diamond cubic Si [Fd-3m], Ga on Si's site next to a vacancy of Si, charge -1, spin 1, about C3v symmetry, nucleus: Si with 3 Si at 2.37 Å, with the most spin, mean of 3 alike by r2SCAN on HSE06 geometries (remark: the isotropic part lacks core polarization) -> isotropic HFCC of ²⁹Si -235 MHz, ²⁹Si anisotropic HFCC A_aniso (A∥ = A_iso + 2A_aniso) -18.6 MHz
α-quartz SiO₂, vacancy-Zr pair (v_{O}–Zr_{Si}), charge -1, spin 1/2, about C1 symmetry, nucleus: Si with 4 O at 1.58 to 1.63 Å, 3.27 Å from the atom with the most spin by r2SCAN on HSE06 geometries (remark: the isotropic part lacks core polarization) -> isotropic HFCC of ²⁹Si -18.9 MHz, ²⁹Si anisotropic HFCC A_aniso (A∥ = A_iso + 2A_aniso) -1.07 MHz
4H-SiC, W on the Si site, 4H polytype, charge +1, spin 1/2, on the quasi-cubic site of Si, about Cs symmetry, nucleus: Si with 4 C at 1.87 to 1.88 Å, 3.14 Å from the atom with the most spin, mean of 2 alike by PBEsol on HSE06 geometries (remark: the isotropic part lacks core polarization) -> isotropic HFCC of ²⁹Si -64.6 MHz, ²⁹Si anisotropic HFCC A_aniso (A∥ = A_iso + 2A_aniso) -3.99 MHz
beta-Si3N4 [P63/m], interstitial C, charge +3, spin 1/2, about Cs symmetry, nucleus: Si with 4 N at 1.70 to 1.86 Å, 2.83 Å from the atom with the most spin, mean of 2 alike by DD-PBE0 on HSE06 geometries (remark: the isotropic part lacks core polarization) -> isotropic HFCC of ²⁹Si -27.8 MHz, ²⁹Si anisotropic HFCC A_aniso (A∥ = A_iso + 2A_aniso) -2.40 MHz
sinoite (Si₂N₂O), H-O pair (Hᵢ–O_{N}), charge -1, spin 1/2, about C1 symmetry, nucleus: Si with 1 O at 1.76 Å, 3 N at 1.77 to 1.82 Å and 1 Si at 2.48 Å, with the most spin by r2SCAN on HSE06 geometries (remark: this charge is never the stable one; the isotropic part lacks core polarization) -> isotropic HFCC of ²⁹Si -467 MHz, ²⁹Si anisotropic HFCC A_aniso (A∥ = A_iso + 2A_aniso) -28.4 MHz